First-principles data

* clean copper (111) surface, ordered monolayer of the thiol C12H23F3S (R-SH → RS* + ½ H2, R = 12,12,12-trifluorododecyl), packing density 3.64 molecules/nm², 1 per supercell: r2SCAN+rVV10 on rev-vdW-DF2 geometries (remark: not checked against measurements) surface work function prior to functionalisation 4.95 eV